Computed values

We ran mBJ on O6Si2Sn (C2) (-1.2% biaxial strain in the (010) plane) and found that its calculated VBM–CBM gap is 5.35 eV.

When Al2Mg (Fd-3m) (+1.5% biaxial strain in the (001) plane, other dimensions held) is calculated with PBE, the lowest Γ-point phonon frequency excluding acoustic modes (imaginary reported as negative) is 108.4 1/cm.